{"compound": "Si0.5Ge0.5(100)-(2×1), with one Cl on each dimer atom", "system": "etch step (*Si)2GeCl2 + Cl(g) → (*Si)GeCl3 + *Si• (Cl• breaking the Ge-Si back bond, from the Ge side; once the site has reacted with 1 Cl2), initial first coordination shell of one Ge: Cl at 2.14, 2.24 Å and Si at 2.37, 2.46 Å, in-plane cell area 1.22 nm²", "method": "r2SCAN+rVV10", "remark": "includes the strain of a crowded layer; its electronic state is in doubt; one random arrangement of the alloy; the etchant has already bound at the start; the saddle may be that of another motion", "Ge-Cl distance at the transition state (a bond that the reaction forms) [Å]": 2.81, "Ge-Si distance at the transition state (a bond that the reaction breaks) [Å]": 2.56, "lower bound on the transition state's imaginary frequency [cm-1]": 67}
{"compound": "unsupported (101) nanosheet comprising 8 cationic layers of orthorhombic Pca21-HfO2", "system": "polar c axis, coverage of 1 HCl per 36 Å² on each face", "method": "r2SCAN+rVV10", "remark": "not checked against measurements; it may have no barrier to the lower form; only metastable", "mean bond length in cation layer 7 (counted from the polarization's positive face) [Å]": 2.106, "mean bond length in cation layer 8 (counted from the polarization's positive face) [Å]": 2.118}
{"compound": "Rh", "space_group": "Fm-3m", "system": "Rh vacancy at the 1/2⟨110⟩ edge dislocation, Burgers vector 1/2⟨110⟩, line along ⟨112⟩, glide plane (111), one defect per 9.3 Å of line", "method": "PBEsol", "remark": "the same calculation in r2SCAN missed its lab check in other metals", "binding energy to the dislocation (positive if they attract) [eV]": 0.82}
{"compound": "gas-phase silylation reaction Sn(CH3)4 + SiH4 → Sn(SiH3)(CH3)3 + CH4", "method": "r2SCAN-D4//ωB97X-D3(BJ)", "remark": "not checked against measurements", "activation enthalpy at 298 K (from separated reactants, singlet path) [kJ/mol]": 246.3}
{"compound": "formation of the CO⁺/Co(SiCl3)(CO)3⁻ ion pair in electron collisions with free Co(SiCl3)(CO)4 molecules", "method": "PBE0-D3(BJ)//ωB97X-D3(BJ)", "remark": "not checked against measurements; the double hybrid and the other functionals disagree", "thermochemical threshold energy at 0 K [eV]": 12.61}
{"compound": "bare (111) face of copper", "system": "inhibitor layer of diethyl sulfide (bound by Et2S → C4H9S* + ½ H2), 1.48 nm² periodic slab model", "method": "RPBE//r2SCAN+rVV10", "remark": "r2SCAN+rVV10 missed its lab check on layers' densities and losses; the full layer is unfavourable at 200 °C and 100 Pa", "reaction energy per added molecule (from 2 to 2.7 per nm²) [eV]": 1.69, "reaction energy per added molecule (from 2.7 to 3.4 per nm²) [eV]": 2.38}
{"compound": "alpha-quartz SiO2", "space_group": "P3221", "system": "N on O's site next to N on O's site, charge -1, spin 1/2, about C1 symmetry, nucleus: O with 2 Si at 1.60 to 1.63 Å, 2.68 Å from the atom with the most spin", "method": "DD-PBE0 on HSE06 geometries", "remark": "HSE06, which gave the structure, may spread the hole too far", "isotropic ¹⁷O hyperfine coupling a [MHz]": -12.6, "axial ¹⁷O hyperfine coupling b (A∥ = a + 2b) [MHz]": -3.64, "quadrupole coupling eQVzz/h of ¹⁷O [MHz]": -5.38, "net spin on the atom (in its Voronoi cell) [electrons]": 0.020}
{"compound": "a-InGaZnO4 at a low density of 5.24 g/cm³", "system": "Zn atom (neighbours O at 1.92, 1.95, 1.95 and 2.20 Å; nearest metal Zn at 2.83 Å), sample 8, generated by quenching, no defect introduced", "method": "LAK ΔSCF on r2SCAN geometries", "remark": "not checked against measurements; a learned potential made the glass", "core-level Zn 2p binding-energy shift (relative to its element's mean in the defect-free film) [eV]": -0.12}
{"compound": "aqueous reaction in which H2O2 oxidizes the germanium cluster model Ge(GeH3)3-H at its Ge–H bond", "system": "concerted oxidation with 3 additional explicit waters, etchant concentration 1 mol L⁻¹", "method": "ωB97M-V/C-PCM//B3LYP-D4", "remark": "this method missed its lab check; B3LYP-D4 and ωB97M-V disagree, so the saddle may be misplaced; probably too high, as this functional overestimates saddles with a long O-O bond; ωB97M-V's barriers for Ge and SiGe are far above those from measured etch rates", "Gibbs energy barrier at 25 °C (largest rise from the reactants or any minimum reached first) [kJ/mol]": 164.3, "log10 of the Eyring rate per bond in s⁻¹ (25 °C, 1 mol/L of etchant)": -16.0}
{"compound": "atomistic model 4 of SiO2 on the basal planes of 4H-SiC", "system": "Si atom (bonded to 4 C at 1.88 to 1.89 Å; 6.4 Å into the 4H-SiC from the interface at the C face (000-1) of 4H-SiC) in a stack", "method": "r2SCAN ΔSCF on HSE06 geometries", "remark": "atoms' shifts narrowly missed their lab check; one small model of the interface; the frozen core made Si's shifts 12% too large in test molecules", "core-level Si 2p binding-energy shift (relative to the mean line inside the 4H-SiC) [eV]": 0.01}
{"compound": "the reaction cyclo[CH(CH(CH3)2)CH2CH2CH(CH3)CH2CH2]* → cyclo[C(CH(CH3)2)CH2CH2CH(CH3)CH2CH2]* + H* on Ru(0001)", "method": "harmonic transition-state theory on r2SCAN+rVV10//rev-vdW-DF2", "remark": "the same calculation in rev-vdW-DF2 missed its lab check on barriers", "log10 of the forward rate constant in s⁻¹ (200 °C)": 4.3, "log10 of the forward rate constant in s⁻¹ (300 °C)": 5.8, "log10 of the forward rate constant in s⁻¹ (400 °C)": 6.9, "log10 of the backward rate constant in s⁻¹ (300 °C, per site at unit coverages)": 5.9, "log10 of the reaction probability per collision from the gas (300 °C)": 0.0}
{"compound": "hafnium zirconate", "space_group": "Pc", "system": "vacant O site, polar orthorhombic phase, Hf and Zr in alternate (001) planes, charge +1, spin 1/2, on the O site with 1 Hf and 2 Zr at a mean 2.11 Å, about C1 symmetry, nucleus: Zr with 6 O at 2.01 to 2.25 Å, 3.94 Å from the atom with the most spin", "method": "HSE06", "quadrupole coupling eQVzz/h of ⁹¹Zr [MHz]": -40.9, "field-gradient asymmetry η": 0.43, "net spin on the atom (in its Voronoi cell) [electrons]": 0.153, "net s spin on the atom (in its PAW sphere) [electrons]": 0.011, "net p spin on the atom (in its PAW sphere) [electrons]": 0.004, "net d spin on the atom (in its PAW sphere) [electrons]": 0.046}